Simulation summary

HSE06 hybrid DFT gives Co on the Hf site (CoHf) in monoclinic HfO₂ [#14] (charge -1, spin 2, about C1 symmetry, nucleus: O with 3 Hf at 2.12 to 2.21 Å and 1 Co at 2.26 Å, 2.26 Å from the atom with the most spin) a p-orbital spin population in the atom's PAW sphere of 0.047 electrons.
HSE06 hybrid DFT gives the N–H complex (N_O–Hᵢ) in rutile GeO₂ (charge +1, spin 1/2, about Cs symmetry, nucleus: N with 3 Ge at 1.90 to 1.95 Å, part of the defect and with the most spin) a p-orbital spin population in the atom's PAW sphere of 0.589 electrons.
HSE06 hybrid DFT predicts that the F–F complex (FO–FO) in low quartz (SiO₂) (charge +1, spin 1/2, about C1 symmetry, nucleus: O with 2 Si at 1.59 to 1.63 Å, 1.59 Å from the atom with the most spin, the higher in isotropic coupling's size of 2 such) (remark: this charge is never the stable one) has a p-orbital spin population in the atom's PAW sphere of 0.063 electrons.
HSE06 hybrid DFT predicts that Ca on the In site (CaIn) in bixbyite In₂O₃ [#206] (charge +1, spin 1, on the In site with 6 O at a mean 2.18 Å, about Ci symmetry, nucleus: O with 4 In at 2.14 to 2.32 Å, 2.68 Å from the atom with the most spin, mean of 2 alike) (remark: a lower, rearranged state exists) has a p-orbital spin population in the atom's PAW sphere of 0.111 electrons.
HSE06 hybrid DFT predicts that the C–H complex (C_N–Hᵢ) in β-Si₃N₄ [#176] (charge -1, spin 1/2, on the N site with 3 Si at a mean 1.74 Å, about Cs symmetry, nucleus: N with 3 Si at 1.71 to 1.74 Å, 1.74 Å from the atom with the most spin, mean of 2 alike, the lower in isotropic coupling's size of 2 such) (remark: this charge is never the stable one) has a p-orbital spin population in the atom's PAW sphere of 0.009 electrons.
HSE06 hybrid DFT predicts that N on the O site (NO) in monoclinic HfZrO₄ [#7] (polar orthorhombic phase, Hf and Zr in alternate (001) planes, charge 0, spin 1/2, on the O site with 2 Hf and 1 Zr at a mean 2.11 Å, about C1 symmetry, nucleus: O with 2 Zr at 2.13 to 2.26 Å and 2 Hf at 2.14 to 2.24 Å, 2.78 Å from the atom with the most spin) (remark: this charge is never the stable one) has a p-orbital spin population in the atom's PAW sphere of 0.020 electrons.
HSE06 hybrid DFT predicts that a vacancy of N next to interstitial H in h-BN [P63/mmc] (at the measured lattice, charge +1, spin 1/2, about Cs symmetry, nucleus: N with 3 B at 1.39 to 1.47 Å, 1.39 Å from the atom with the most spin, mean of 2 alike) (remark: this charge is never the stable one) has a p-orbital spin population in the atom's PAW sphere of 0.015 electrons.
HSE06 hybrid DFT gives an aluminum–oxygen divacancy (VAl–VO) in theta-Al₂O₃ (charge +2, spin 3/2, on the Al site with 4 O at a mean 1.77 Å and the O site with 3 Al at a mean 1.83 Å, about Cs symmetry, nucleus: O with 3 Al at 1.75 to 1.85 Å, 2.65 Å from the atom with the most spin, mean of 2 alike) (remark: the ground state is unsure) a p-orbital spin population in the atom's PAW sphere of 0.025 electrons.
HSE06 hybrid DFT predicts that Ge on the Hf site (GeHf) in tetragonal HfSiO₄ [#141] (charge -1, spin 1/2, about C2v symmetry, nucleus: O with 1 Si at 1.62 Å, 1 Ge at 2.10 Å and 1 Hf at 2.12 Å, 2.1 Å from the atom with the most spin, mean of 2 alike) (remark: this charge is never the stable one) has a p-orbital spin population in the atom's PAW sphere of 0.030 electrons.
HSE06 hybrid DFT predicts that the O–vacancy complex (ON–VAl) in AlN (charge 0, spin 1, about Cs symmetry, nucleus: N with 3 Al at 1.82 to 1.83 Å, 3.36 Å from the atom with the most spin) has a p-orbital spin population in the atom's PAW sphere of 0.165 electrons.
HSE06 hybrid DFT predicts that the Cu–vacancy complex (CuZn–VZn) in ZnO (charge 0, spin 3/2, about C1 symmetry, nucleus: O with 1 Cu at 1.90 Å and 3 Zn at 2.01 to 2.02 Å, 1.9 Å from the atom with the most spin, mean of 2 alike) (remark: sensitive to the k-mesh) has a p-orbital spin population in the atom's PAW sphere of 0.184 electrons.
HSE06 hybrid DFT gives interstitial Ni in wurtzite GaN [P63mc] (charge +1, spin 1/2, about Cs symmetry, nucleus: N with 4 Ga at 1.94 to 2.07 Å and 1 Ni at 1.98 Å, 1.98 Å from the atom with the most spin, mean of 2 alike) a p-orbital spin population in the atom's PAW sphere of 0.015 electrons.
HSE06 hybrid DFT gives Sn on Zr's site in monoclinic ZrO2 [P21/c] (charge +1, spin 1/2, about C1 symmetry, nucleus: O with 1 Sn at 2.17 Å and 2 Zr at 2.22 to 2.27 Å, with the most spin) a p-orbital spin population in the atom's PAW sphere of 0.657 electrons.
HSE06 hybrid DFT predicts that interstitial O next to interstitial O in beta-Ga2O3 [C2/m] (charge -1, spin 1/2, about Ci symmetry, nucleus: O with 3 Ga at 1.84 to 1.96 Å, 2.52 Å from the atom with the most spin, mean of 2 alike) (remark: this charge is never the stable one) has a p-orbital spin population in the atom's PAW sphere of 0.013 electrons.
HSE06 hybrid DFT gives Cr on the Ga site (CrGa) in monoclinic InGaZnO₄ [#10] (Ga and Zn ordered in rows, charge +1, spin 1, about Cs symmetry, nucleus: O with 1 Cr at 1.90 Å and 3 In at 2.23 to 2.27 Å, 1.9 Å from the atom with the most spin) a p-orbital spin population in the atom's PAW sphere of 0.004 electrons.